Simulation summary

| crystal | space group | theory | result |
|---|---|---|---|
| La₂Mg₃Sn₄ | #64 | r2SCAN | optical reflectivity R at 450 nm 53 %; optical reflectivity R at 550 nm 55 %; optical reflectivity R at 633 nm 56 %; optical reflectivity R at 650 nm 56 % |
| TlIr2F11 | Ibam | r2SCAN | iridium site moment 0.87 Bohr magnetons |